Calculated properties

| compound | space group | system | functional | remark | result |
|---|---|---|---|---|---|
| BiInSeTe2 | - | two-dimensional (2D) nanosheet, bilayer, parallel stacking, Te over In | PBEsol+D3 | - | calculated energy band gap 0.19 eV |
| BaSrPt2As2 | P-3m1 | superlattice with 1/1 periodicity | PBEsol | doubtful: it includes the strain energy of another functional's geometry | heat of formation -0.99 eV/atom |
| PtSe2 | - | sheet, two layers, parallel, Se over Pt | LDA | - | VBM depth below vacuum 5.36 eV |
| Hg2SiGeN4 | P3m1 | superlattice with 1/1 periodicity | MACE-MPA-0 (machine-learned potential) | - | elastic modulus C44 34.28 GPa |
| Cd3ZnTeSSe2 | Pm | superlattice with 2/2 periodicity | Stillinger-Weber (force field) | - | volume 27.0 Å^3/atom |
| HfZrNb2Se8 | P2/m | - | rev-vdW-DF2 | - | heat of formation -1.07 eV/atom |
| Bi2SeTe2 | - | two-dimensional (2D) nanosheet, 180°-twisted bilayer, Te-on-Te stacking | PBE+D3 | - | electron affinity (EA) 4.47 eV |
| Th2P2SeS | P21/m | superlattice with 2/2 periodicity | PBEsol | - | volume 21.6 Å^3/atom |
| Ta4AsP3 | Cm | - | PBE | - | volume 16.3 Å^3/atom |
| In2S3 | - | two-dimensional (2D) nanosheet, two monolayers in the same orientation, sulfur above sulfur | PBE+D3(BJ) | - | lattice parameter a 3.801 Å; mean nearest-neighbour distance 2.583 Å; z_max − z_min of the atomic positions 15.68 Å; spacing d between monolayer centers in the bilayer 9.627 Å |
| PtS2 | - | two-dimensional (2D) nanosheet, two stacked monolayers, same orientation, sulfur above deeper-lying sulfur | PBE | - | electron affinity (EA) 4.72 eV |
| TiWV2O8 | P2 | 1 + 1 superlattice | r²SCAN | - | heat of formation -2.75 eV/atom |
| CdMgZn2Se4 | P-42m | - | PBE | - | heat of formation -0.81 eV/atom |
| PtSSe | - | sheet, two layers, parallel, Se over Pt | PBE+D3(BJ) | doubtful | electron affinity (EA) 5.30 eV |
| PbSiSnGe | Pm | superlattice with 1/1 periodicity | PET-OMAD-S (machine-learned potential) | - | heat of formation 0.24 eV/atom |
| Cd3ZnS2Te2 | Pm | - | r²SCAN | doubtful: it includes the strain energy of another functional's geometry | heat of formation -0.67 eV/atom |